{"compound": "product complex of the gas-phase protolysis RuCp2 + HBr → RuCpBr + CpH", "system": "multiplicity = 1", "method": "ωB97X-D3(BJ)", "H-C distance (bond that the reaction forms) [Å]": 1.09, "H-C Mayer bond order (bond that the reaction forms)": 0.94}
{"compound": "transition state of the gas-phase protolysis Ni(CH2CHCH2)Cp + CH3C(O)OH → Ni(CH3C(O)O)Cp + CH3CHCH2", "system": "on the triplet surface", "method": "ωB97X-D3(BJ)", "H-C distance (forming bond) [Å]": 1.49, "H-C Mayer bond order (forming bond)": 0.43}
{"compound": "first-order saddle point on the gas-phase protolysis pathway from Ga(C2H5)F2 + HF to GaF3 + C2H6", "system": "on the singlet potential energy surface", "method": "ωB97X-D3(BJ)", "H-C distance (forming bond) [Å]": 1.44, "H-C Mayer bond order (forming bond)": 0.38}
{"compound": "the reactant complex of the gas-phase protolysis Ga(CH3O)(CH3)2 + CH3OH → Ga(CH3O)2(CH3) + CH4", "system": "singlet", "method": "ωB97X-D3(BJ)", "H-C distance (bond that the reaction forms) [Å]": 3.49, "H-C Mayer bond order (bond that the reaction forms)": 0.00}
{"compound": "the reactant complex of the gas-phase protolysis TaH3Cp2 + HBr → TaH3CpBr + CpH", "system": "singlet", "method": "ωB97X-D3(BJ)", "H-C distance (bond that the reaction forms) [Å]": 2.74, "H-C Mayer bond order (bond that the reaction forms)": 0.00}
{"compound": "product-complex minimum on the gas-phase potential energy surface for the protolysis Pt(CH2CHCH2)2 + HI → Pt(CH2CHCH2)I + CH3CHCH2", "system": "multiplicity = 1", "method": "ωB97X-D3(BJ)", "H-C distance (bond that the reaction forms) [Å]": 1.10, "H-C Mayer bond order (bond that the reaction forms)": 0.96}
{"compound": "first-order saddle point on the gas-phase protolysis pathway from BH2CH3 + H2 to BH3 + CH4", "system": "on the singlet potential energy surface", "method": "ωB97X-D3(BJ)", "H-C distance (forming bond) [Å]": 1.44, "H-C Mayer bond order (forming bond)": 0.32}
{"compound": "transition state of the gas-phase protolysis MnCp2 + HBr → MnCpBr + CpH", "system": "sextet path", "method": "ωB97X-D3(BJ)", "H-C distance (forming bond) [Å]": 1.96, "H-C Mayer bond order (forming bond)": 0.11}
{"compound": "first-order saddle point on the gas-phase protolysis pathway from Ni(CH2CHCH2)2 + PH3 to Ni(CH2CHCH2)(PH2) + CH3CHCH2", "system": "on the singlet potential energy surface", "method": "ωB97X-D3(BJ)", "H-C distance (forming bond) [Å]": 1.53, "H-C Mayer bond order (forming bond)": 0.32}
{"compound": "the reactant complex of the gas-phase protolysis Ta(CH3)(NH2)2Cl2 + NH3 → Ta(NH2)3Cl2 + CH4", "system": "singlet", "method": "ωB97X-D3(BJ)", "H-C distance (bond that the reaction forms) [Å]": 2.74, "H-C Mayer bond order (bond that the reaction forms)": 0.00}
{"compound": "first-order saddle point on the gas-phase protolysis pathway from SiH2ClCH3 + H2 to SiH3Cl + CH4", "system": "on the singlet potential energy surface", "method": "ωB97X-D3(BJ)", "H-C distance (forming bond) [Å]": 1.31, "H-C Mayer bond order (forming bond)": 0.41}
{"compound": "transition state of the gas-phase protolysis Pt(CH3)(cod)Cl + HCl → Pt(cod)Cl2 + CH4", "system": "singlet path; cod: 1,5-cyclooctadiene", "method": "ωB97X-D3(BJ)", "H-C distance (forming bond) [Å]": 1.31, "H-C Mayer bond order (forming bond)": 0.48}